formula; case; functional; electron affinity [eV]
nowackiite (Cu6Zn3As4S12); (10-11) surface plane, terminated by S over Cu and Zn, from the bulk band edges; HSE06; 4.6